When bismuth telluride (Bi2Te3) (R-3m) (+2% biaxial strain parallel to (0001)) is calculated with HSE03, the computed smallest direct gap is 0.347 eV. Experimentally, unstrained Bi2Te3 (R-3m) has a smallest direct gap of 0.18 eV.